Calculated properties

quadruple perovskite YCr$_{4}$Cu$_{3}$O$_{12}$ | DFT (PBEsol) | formation energy per atom -1.8 eV atom⁻¹
In$_{2}$SbAsS$_{6}$Se$_{2}$ (P1) | hybrid DFT (HSE06) | formation energy per atom -0.3 eV atom⁻¹
UAsTe (I4/mmm) | DFT (LDA) | formation energy per atom -0.6 eV atom⁻¹
K$_{3}$TeO$_{3}$F$_{3}$ (R3) | DFT (r2SCAN) | formation energy per atom -2.2 eV atom⁻¹